Calculated properties

We ran PET-MAD-S 1.6 (machine-learned potential) on Hf2CTe [P63/mmc, no. 194] (remark: without LO-TO splitting) and found that its highest phonon wavenumber at q = 0 (without LO–TO splitting) is 545 cm⁻¹.
We ran SevenNet-l3i5 (machine-learned potential) on Al7N3Sb2As2 [P1] (remark: without LO-TO splitting) and found that its highest phonon wavenumber at q = 0 (without LO–TO splitting) is 497 cm⁻¹.
We ran PET-OMat-S (machine-learned potential) on Au4Si3Sb [I4/mmm] (remark: without LO-TO splitting) and found that its highest phonon wavenumber at q = 0 (without LO–TO splitting) is 304 cm⁻¹.
We ran SevenNet-0 (machine-learned potential) on Zr6WPd [I4/mmm] (remark: without LO-TO splitting) and found that its highest phonon wavenumber at q = 0 (without LO–TO splitting) is 154 cm⁻¹.
We ran PET-MAD-S 1.6 (machine-learned potential) on La2Rh3Cd [R-3m, no. 166] (remark: without LO-TO splitting) and found that its highest phonon wavenumber at q = 0 (without LO–TO splitting) is 263 cm⁻¹.
We ran rVV10 on C20F18N4 [P-1, no. 2] (remark: without LO-TO splitting) and found that its highest phonon wavenumber at q = 0 (without LO–TO splitting) is 1638 cm⁻¹.
We ran GGA-PBEsol on MgZnSe2 [P3m1, no. 156] (remark: without LO-TO splitting) and found that its highest phonon wavenumber at q = 0 (without LO–TO splitting) is 292 cm⁻¹.
When MnNi4 [I4/m, no. 87] is calculated with MEAM (force field) (remark: without LO-TO splitting), the highest phonon wavenumber at q = 0 (without LO–TO splitting) is 276 cm⁻¹.
We ran PET-MAD-S 1.6 (machine-learned potential) on PbCdSe2 [P3m1, no. 156] (remark: without LO-TO splitting) and found that its highest phonon wavenumber at q = 0 (without LO–TO splitting) is 172 cm⁻¹.
When Hf2Pt6C [Fm-3m] is calculated with GGA-PBEsol (remark: without LO-TO splitting), the highest phonon wavenumber at q = 0 (without LO–TO splitting) is 462 cm⁻¹.
When NbMoCo8Al2 [P3m1, no. 156] is calculated with SevenNet-l3i5 (machine-learned potential) (remark: without LO-TO splitting), the highest phonon wavenumber at q = 0 (without LO–TO splitting) is 355 cm⁻¹.
We ran HSE on Ba4Fe [Pm-3m, no. 221] (remark: without LO-TO splitting) and found that its highest phonon wavenumber at q = 0 (without LO–TO splitting) is 116 cm⁻¹.
We ran PET-OMAD-S (machine-learned potential) on HfGeSi2O8 [P3, no. 143] (remark: without LO-TO splitting) and found that its highest phonon wavenumber at q = 0 (without LO–TO splitting) is 1165 cm⁻¹.
When vacancy-ordered double perovskite Rb2PtCl6 is calculated with r²SCAN (remark: without LO-TO splitting), the highest phonon wavenumber at q = 0 (without LO–TO splitting) is 338 cm⁻¹.
We ran r²SCAN on CuHf [Pm-3m, no. 221] (remark: without LO-TO splitting) and found that its highest phonon wavenumber at q = 0 (without LO–TO splitting) is 153 cm⁻¹.
When TiVHf2S8 [P-3m1, no. 164] is calculated with rVV10 (remark: without LO-TO splitting), the highest phonon wavenumber at q = 0 (without LO–TO splitting) is 342 cm⁻¹.